Calculated properties

r²SCAN+rVV10 predicts that the reaction [C2H3O2]* + HfCl4 → Cl* + [C2H3O2]HfCl3* at a full inhibitor layer of acetic acid (bound by AcOH + OH* → C2H3O2* + H2O; 4.5 per nm²), less one molecule per cell, on hydroxylated m-ZrO₂(1̄11), bridging OH coverage 4.5 nm⁻² (1.33 nm² supercell) (remark: an unconfirmed saddle) has a Bader atomic charge of the Zr atom taking part in the reaction, at the transition state of 2.67 e, a Bader atomic charge of the O atom taking part in the reaction, at the transition state of -1.30 e, a Bader atomic charge of the Hf atom taking part in the reaction, at the transition state of 2.60 e and a Bader atomic charge of the Cl atom taking part in the reaction, at the transition state of -0.68 e.